Simulation summary

We ran GGA-PBE on Cs2Ge2Br3I3 (space group No. 47) (under 1.5 GPa) and found that its longest distance from Br to its first shell of neighbours is 2.871 Å and its change in volume is -6.213 %.

When YTaBr2Cl6 (space group No. 1) (uniaxial strain ∥ [001]: +1%) is calculated with PBE+D3(BJ), the longest distance from Br to its first shell of neighbours is 2.610 Å.

We ran PBE+D3(BJ) on Ru2ClBr5 (space group Amm2) (-1.5% uniaxial strain along [100]) and found that its longest distance from Br to its first shell of neighbours is 2.497 Å and its mean transverse strain is 0.362 %.

We ran GGA-PBEsol on CsCaI2Br (space group Pmmm) and found that its longest distance from Br to its first shell of neighbours is 2.774 Å.

We ran r2SCAN+rVV10 on the manganese bromide MnBr2 (space group No. 12) (+0.8% (001) biaxial strain) and found that its longest distance from Br to its first shell of neighbours is 2.693 Å and its strain normal to the (001) plane is -0.561 %.

We ran GGA-PBEsol on AgInPBr (space group No. 10) (under 3 GPa) and found that its longest distance from Br to its first shell of neighbours is 3.024 Å and its change in volume is -4.536 %.

When Cs3BrI2 (space group C2/m) (+1% biaxial strain in the (010) plane) is calculated with GGA-PBEsol, the longest distance from Br to its first shell of neighbours is 3.877 Å and the strain normal to the (010) plane is -0.720 %.

We ran r²SCAN on KSnI2Br (space group No. 38) and found that its longest distance from Br to its first shell of neighbours is 3.346 Å.